formula	symmetry	system	functional	remark	⁹¹Zr quadrupole coupling constant C_Q [MHz]	quadrupole asymmetry parameter
monoclinic O2Zr	P2_1/c, monoclinic	Y_Zr, charge +1, spin 1, about C1 symmetry, nucleus: Zr with 7 O at 2.09 to 2.17 Å, 2.17 Å from the atom with the most spin	hybrid DFT (HSE06)	a lower, rearranged state exists; the sign means little, as η is near 1	22.3	0.97